First-principles data

| formula | space group | system | method | remark | result | experiment |
|---|---|---|---|---|---|---|
| LaHfTaO6 | No. 163 | temp. 600 K | r²SCAN | - | κ_L along a in a single 100 nm grain 2.4 W/m-K; phonon thermal conductivity in the b direction inside one 100 nm grain 2.4 W/m-K; lattice thermal conductivity along the c axis within a single 100 nm grain 1.8 W/m-K | - |
| As2Te2S | No. 2 | - | r²SCAN + spin-orbit coupling | The undoped crystal's own electrons and holes change the coefficient by 10 μV/K or more up to 10¹⁹ per cm³ at 600 K and up to 10²⁰ at 900 K, and the second set's often at heavier doping and lower temperature too. Those values, of which some even have their sign reversed, hang on the gap, and on giving electrons and holes the same relaxation time. r2SCAN usually makes a gap too narrow. HSE06 gives these bands a gap of 0.74 eV | intrinsic carrier density at 300 K 5.2e+15 per cm³; intrinsic carrier density at 600 K 1.2e+18 per cm³; intrinsic carrier density at 900 K 1e+19 per cm³ | - |
| CaCdGe | P-62m | holes | r²SCAN + spin-orbit coupling | The undoped crystal's own electrons and holes change the coefficient by 10 μV/K or more up to 10²⁰ per cm³ at 300 K, up to 10²⁰ at 600 K and up to 10²⁰ at 900 K, and the second set's often at heavier doping and lower temperature too. Those values, of which some even have their sign reversed, hang on the overlap, and on giving electrons and holes the same relaxation time. r2SCAN can close a real gap. HSE06 gives these bands no gap | Seebeck coefficient (1e+18 cm⁻³ doping, 900 K) -79 μV K⁻¹; Seebeck coefficient (1e+19 cm⁻³ doping, 900 K) -76 μV K⁻¹; Seebeck coefficient (1e+20 cm⁻³ doping, 900 K) -43 μV K⁻¹; Seebeck coefficient (1e+21 cm⁻³ doping, 900 K) 62 μV K⁻¹ | - |
| beryllium bromide | No. 72 | - | r²SCAN+rVV10 | - | vibrational Helmholtz free energy at 50 K 41 meV per atom; vibrational Helmholtz free energy at 100 K 36 meV per atom; vibrational Helmholtz free energy at 200 K 14 meV per atom; vibrational Helmholtz free energy at 298 K -17 meV per atom; vibrational Helmholtz free energy at 600 K -153 meV per atom; vibrational Helmholtz free energy at 1000 K -390 meV per atom | - |
| AGSe | No. 115 | - | r²SCAN and r²SCAN+rVV10 | - | wavenumber of the highest-lying longitudinal polar phonon 285 cm-1 | - |
| lanthanum fluoride selenide | No. 187 | holes | HSE06 + spin-orbit coupling | - | Seebeck coefficient (1e+18 cm⁻³ doping, 900 K) 679 μV K⁻¹; Seebeck coefficient (1e+19 cm⁻³ doping, 900 K) 481 μV K⁻¹; Seebeck coefficient (1e+20 cm⁻³ doping, 900 K) 290 μV K⁻¹; Seebeck coefficient (1e+21 cm⁻³ doping, 900 K) 129 μV K⁻¹ | - |
| Ba4InSbO8 | No. 65 | temp. 300 K | r²SCAN | - | 50% quantile of the κ_L-weighted phonon frequency distribution 52 cm-1; 90% quantile of the κ_L-weighted phonon frequency distribution 199 cm-1 | - |
| BaPdO3 | No. 185 | - | r²SCAN | - | barium phonon band centre 94 cm-1; palladium phonon band centre 263 cm-1; oxygen phonon band centre 419 cm-1 | - |
| SrPt2S4 | No. 11 | - | r²SCAN | - | wavenumber of the highest-lying longitudinal polar phonon 475 cm-1 | - |
| Na2Si2O5 | P21/c | - | r²SCAN | - | strongest IR peak position 965 cm-1; band strength A of the most intense IR absorption 1036 km/mol; total intensity of the IR-active modes 4969 km/mol; wavenumber of the highest-lying longitudinal polar phonon 1172 cm-1 | - |
| MoF4 | P1 | - | r²SCAN+U+rVV10 | - | vibrational Helmholtz free energy at 50 K 60 meV per atom; vibrational Helmholtz free energy at 100 K 58 meV per atom; vibrational Helmholtz free energy at 200 K 48 meV per atom; vibrational Helmholtz free energy at 298 K 30 meV per atom; vibrational Helmholtz free energy at 600 K -62 meV per atom; vibrational Helmholtz free energy at 1000 K -241 meV per atom | - |
| TmPS | No. 62 | temp. 300 K | r²SCAN | - | lattice contribution to the thermal conductivity parallel to a 7.8 W/m-K; phonon thermal conductivity along b 8.2 W/m-K; lattice thermal conductivity along the c axis 3.0 W/m-K | - |
| triclinic calcium arsenate fluoride apatite | - | conduction electrons | r²SCAN + spin-orbit coupling | - | Seebeck coefficient (1e+18 cm⁻³ doping, 600 K) -494 μV K⁻¹; Seebeck coefficient (1e+19 cm⁻³ doping, 600 K) -298 μV K⁻¹; Seebeck coefficient (1e+20 cm⁻³ doping, 600 K) -125 μV K⁻¹ | - |
| Sr3DyRhO6 | No. 167 | temp. 600 K | r²SCAN | - | κ_L along a in a single 100 nm grain 1.9 W/m-K; phonon thermal conductivity in the b direction inside one 100 nm grain 1.9 W/m-K; lattice thermal conductivity along the c axis within a single 100 nm grain 3.2 W/m-K | - |
| TaS4 | No. 15 | temp. 300 K | r²SCAN+rVV10 | - | median mean free path Λ of thermal energy carriers 57 nm; median group velocity of heat-carrying phonons 3.1 km/s; thermal-conductivity-weighted median phonon lifetime 19 ps | - |
| HoGaO3 | Pnma | - | r²SCAN | - | wavenumber of the highest-lying longitudinal polar phonon 662 cm-1 | - |
| scandium oxyiodide | No. 12 | temp. 300 K | r²SCAN+rVV10 | - | frequency below which phonons contribute 50% of κ_L in 100 nm grains 73 cm-1; frequency below which phonons contribute 90% of κ_L in 100 nm grains 450 cm-1 | - |
| FeGeMoO6 | No. 102 | temp. 600 K | r²SCAN+U | - | median mean free path Λ of thermal energy carriers 20 nm; median group velocity of heat-carrying phonons 4.1 km/s; thermal-conductivity-weighted median phonon lifetime 4.0 ps | - |
| CrGeSbO6 | P42nm | - | r²SCAN+U and HSE06 | signs depend on the cell's orientation | piezoelectric coefficient d15 -0.2 pC/N; piezoelectric coefficient d31 0.0 pC/N; piezoelectric coefficient d33 0.0 pC/N | - |
| Hf2ZrNi4Bi2Sb2 | No. 121 | temp. 600 K | r²SCAN | - | frequency below which phonons contribute 50% of κ_L in 100 nm grains 54 cm-1; frequency below which phonons contribute 90% of κ_L in 100 nm grains 135 cm-1 | - |
| rock-salt gallium(III) nitride | - | - | r²SCAN | - | maximum phonon frequency 674 cm-1; frequency of the highest longitudinal optical (LO) mode at the Γ point 673 cm-1; mean phonon frequency 334 cm-1; Debye temperature from the first moment of the phonon density of states 640 K; width of the largest phonon bandgap 0 cm-1; energy of zero-point lattice vibrations 62.1 meV per atom | GaN (wurtzite, P63mc): zone-centre LO phonon = 743 cm⁻¹ (E1), Debye temperature = 600 K |
| calcium phosphide | No. 12 | - | r²SCAN+rVV10 and r²SCAN | - | strongest IR peak position 260 cm-1; band strength A of the most intense IR absorption 487 km/mol; total intensity of the IR-active modes 2603 km/mol; wavenumber of the highest-lying longitudinal polar phonon 366 cm-1 | - |
| Zn3TeS2 | No. 9 | - | r²SCAN | - | largest linear electro-optic coefficient 2.68 pm/V; maximum n³r 43.0 pm/V; largest electro-optic n³r normalised to the permittivity along the field 4.45 pm/V | - |
| HgCdS2 | No. 115 | - | r²SCAN+rVV10 | - | ΔE_hull 26 meV per atom; cohesive energy E_c 2.54 eV atom⁻¹; mass density 6.19 g cm⁻³; energy of formation including the spin-orbit interaction -0.493 eV atom⁻¹ | - |
| chalcopyrite beryllium silicon nitride | - | - | r²SCAN | signs depend on the cell's orientation | second-harmonic generation coefficient d14 1.55 pm/V | - |
| CaPd3O4 | No. 223 | - | r²SCAN + spin-orbit coupling | The undoped crystal's own electrons and holes change the coefficient by 10 μV/K or more up to 10²⁰ per cm³ at 300 K, up to 10²¹ at 600 K and up to 10²¹ at 900 K, and the second set's often at heavier doping and lower temperature too. Those values, of which some even have their sign reversed, hang on the overlap, and on giving electrons and holes the same relaxation time. r2SCAN can close a real gap | intrinsic S at T = 300 K (DOS scattering model) 8 μV K⁻¹; intrinsic S at T = 600 K (DOS scattering model) -42 μV K⁻¹; intrinsic S at T = 900 K (DOS scattering model) -61 μV K⁻¹ | - |
| GaAlP2 | R3m | - | r²SCAN + spin-orbit coupling | - | thermoelectric power of the undoped crystal at 900 K -186 μV K⁻¹ | - |
| C14 ZrAl2 | P63/mmc | - | r²SCAN | - | T_c (μ* = 0.10) 0.00 K; T_c (μ* = 0.16) 0.00 K | - |
| Ag6MgF8 | No. 148 | - | r²SCAN | - | strongest IR peak position 435 cm-1; band strength A of the most intense IR absorption 671 km/mol; total intensity of the IR-active modes 2978 km/mol; wavenumber of the highest-lying longitudinal polar phonon 472 cm-1 | - |
| V3SiC | No. 63 | - | r²SCAN | - | ZPE-induced relative change in equilibrium volume 0.62 % of volume; 300 K volume 11.56 Å3/atom; density at 300 K 5.54 g cm⁻³; static-lattice bulk modulus 226 GPa; bulk modulus K at T = 0 K 221 GPa; bulk modulus K at T = 300 K 218 GPa | - |
| Rb2NaPaTe4 | No. 10 | - | r²SCAN+rVV10 | - | constant-volume specific heat capacity at 298 K 0.209 kJ/(kg K) | - |
| AgCuAl2Te4 | No. 121 | - | r²SCAN+rVV10 and r²SCAN | - | dominant Raman mode frequency 146 cm-1; strongest Raman peak area as % of total spectral area 64; Raman efficiency (strongest line) 3700 ×10⁻⁹ per cm per sr; combined scattering efficiency of all Raman-active modes 5800 ×10⁻⁹ per cm per sr; orientationally averaged clamped-ion permittivity 8.17 | - |